Computed values

## Sc2Ni3Rh in No. 166
r2SCAN meta-GGA results
absorption of a small sphere in water (400 to 700 nm): 15 μm²/μm³
absorption of a small sphere in water (700 to 1350 nm): 4.0 μm²/μm³

## CaIrInSn in No. 12, 119Sn Mössbauer spectrum
r2SCAN meta-GGA results
isomer shift against CaSnO3 or SnO2 (Sn): 1.75 mm/s
quadrupole splitting (Sn): -1.22 mm/s
field gradient Vzz (Sn): 14.6 ×10²¹ V/m²
field gradient's asymmetry (Sn): 0.24

## CsRhTe2 in No. 166
r²SCAN+rVV10 shifted to the HSE06 gap results
calculated onset above band gap: 0.04 eV
onset of direct absorption at 10 per μm: 1.61 eV
direct absorption at 589 nm: 49 per μm
efficiency of an ideal solar cell 0.5 μm thick by direct absorption: 31.5 %

## EuAs2O6 in No. 162
r2SCAN meta-GGA results
volume: 12 Å³ per atom

## Cr6AlSn in R-3
r2SCAN meta-GGA results
plasma frequency: 1.81 eV
rms Fermi velocity: 1.99 ×10⁵ m/s
resistivity times mean free path: 32.2 ×10⁻¹⁶ Ω m²
lowest plasma frequency: 1.78 eV
highest plasma frequency: 1.86 eV
resistivity times mean free path along best axis: 30.7 ×10⁻¹⁶ Ω m²

## Sc2MnFe3 in No. 194
r2SCAN meta-GGA results
width of hyperbolic range: 0.00 eV
mean interband ε2 from 800 to 2500 nm: 46

## LaAlSi in No. 187
r2SCAN meta-GGA results
absorption of a small sphere in water (400 to 700 nm): 17 μm²/μm³
absorption of a small sphere in water (700 to 1350 nm): 4.6 μm²/μm³

## Eu2RuRh4B4 in Fmmm
r2SCAN meta-GGA results
energy of formation: -0.6 eV per atom

## V6Ge2P in No. 189
r2SCAN meta-GGA results
elastic constant (C11): 231 GPa
elastic constant (C12): 97.4 GPa
elastic constant (C13): 56.7 GPa
elastic constant (C33): 224 GPa
elastic constant (C44): 98.9 GPa

## CsAgMnCl6 in No. 149
r²SCAN+U+rVV10 results
electrons per atom (filled shells, Cl 3p): 5.5
band centre from the valence band top (filled shells, Cl 3p): -2.25 eV

## ZrTi2Cu in No. 123
r2SCAN meta-GGA results
quadrupole coupling size (Ti): 6.90 MHz
highest NQR line (Ti): 1.48 MHz
field gradient Vzz (Cu): -3.08 ×10²¹ V/m²
field gradient's asymmetry (Cu): 0.00
quadrupole coupling size (Cu): 16.4 MHz
highest NQR line (Cu): 8.20 MHz

## Ca3LaP3 in P213
r2SCAN meta-GGA results
electrons per atom (filled shells, La 5d): 2.1
electrons per atom (filled shells, La 4f): 0.2
band centre from the valence band top (filled shells, La 4f): -1.08 eV
electrons per atom (filled shells, P 3p): 4.6
band centre from the valence band top (filled shells, P 3p): -1.49 eV